With DFT-LDA, we obtain for RhFe3N (Pm-3m, #221) (-1.6% biaxial strain in the (111) plane) an electronic DOS in a window of about ±0.2 eV centered on the Fermi energy of 1.298 states/eV per atom, a degree of spin polarisation around EF of -4.96 %, a highest spin moment of any atom of 1.716 μB, a total energy per atom referenced to zero strain of 7.076 meV atom⁻¹ and a mean in-plane normal stress in the tension-positive convention of -6.482 GPa. With GGA-PBEsol, we obtain for NiAs-type MoN an electronic DOS in a window of about ±0.2 eV centered on the Fermi energy of 0.459 states/eV per atom and an average band velocity magnitude at EF of 7.036 10⁵ m/s. With GGA-PBEsol, we obtain for A15 V3Si an electronic DOS in a window of about ±0.2 eV centered on the Fermi energy of 1.528 states/eV per atom. Calculations on C15 CaPt2 (Fd-3m) (at 1.5 GPa) with AM05 yield an electronic DOS in a window of about ±0.2 eV centered on the Fermi energy of 0.683 states/eV per atom. With r²SCAN, we obtain for ordered Hf0.5Ti0.5Si (Pmc2_1, #26) (+2.4% uniaxial strain along [100], other dimensions held) an electronic DOS in a window of about ±0.2 eV centered on the Fermi energy of 0.241 states/eV per atom. Calculations on SnGaY (P-62m, #189) with GGA-PBE yield an electronic DOS in a window of about ±0.2 eV centered on the Fermi energy of 0.445 states/eV per atom. With GGA-PBEsol, we obtain for MoHfN2 (P-6m2, #187) (+1.5% biaxial strain in the (11-20) plane) an electronic DOS in a window of about ±0.2 eV centered on the Fermi energy of 0.601 states/eV per atom, a total energy per atom referenced to zero strain of 7.109 meV atom⁻¹ and a mean in-plane normal stress in the tension-positive convention of 7.461 GPa. With r²SCAN, we obtain for Ni6PtRu (Pmm2, #25) an electronic DOS in a window of about ±0.2 eV centered on the Fermi energy of 1.179 states/eV per atom, a degree of spin polarisation around EF of -64.83 % and a highest spin moment of any atom of 1.481 μB. Calculations on AgBSi (P63/mmc) (at 5 GPa) with GGA-PBE yield an electronic DOS in a window of about ±0.2 eV centered on the Fermi energy of 0.146 states/eV per atom. With GGA-PBE, we obtain for CuNi2Co (R3m, #160) (+2.4% uniaxial strain along [11-20], other dimensions held) an electronic DOS in a window of about ±0.2 eV centered on the Fermi energy of 1.132 states/eV per atom, an average band velocity magnitude at EF of 2.747 10⁵ m/s, a degree of spin polarisation around EF of -67.54 %, a highest spin moment of any atom of 1.690 μB, a total energy per atom referenced to zero strain of 6.208 meV atom⁻¹ and a uniaxial normal stress (compression negative) of 7.014 GPa. Calculations on Ir4ZrSc (F-43m, #216) with GGA-PBE yield an electronic DOS in a window of about ±0.2 eV centered on the Fermi energy of 0.710 states/eV per atom. Calculations on NaCl-type LaS with r2SCAN+rVV10 yield an electronic DOS in a window of about ±0.2 eV centered on the Fermi energy of 0.545 states/eV per atom and an average band velocity magnitude at EF of 7.330 10⁵ m/s. Calculations on WCoCuAl (P4mm) (+2% uniaxial strain along [100]) with revTPSS yield an electronic DOS in a window of about ±0.2 eV centered on the Fermi energy of 0.540 states/eV per atom and an average band velocity magnitude at EF of 3.733 10⁵ m/s. With GGA-PBEsol, we obtain for NiZn (R-3m) (started as C2/m) an electronic DOS in a window of about ±0.2 eV centered on the Fermi energy of 0.768 states/eV per atom and an average band velocity magnitude at EF of 4.120 10⁵ m/s. With PBE+D3(BJ), we obtain for ReMoS4 (P-6m2, #187) (at 4 GPa) an electronic DOS in a window of about ±0.2 eV centered on the Fermi energy of 0.481 states/eV per atom. Calculations on ordered TiSi0.5Ge0.5 (C2/m, #12) (+2% biaxial strain in the (001) plane) with GGA-PBEsol yield an electronic DOS in a window of about ±0.2 eV centered on the Fermi energy of 0.614 states/eV per atom, a total energy per atom referenced to zero strain of 7.940 meV atom⁻¹ and a mean in-plane normal stress in the tension-positive convention of 4.655 GPa.